Simulation summary

Crystal	Symmetry	Theory	Electron effective mass [m_e]
InGa3Al4P8	R3m	HSE	0.35
GaIn6LuN8	P3m1, #156	r²SCAN	0.08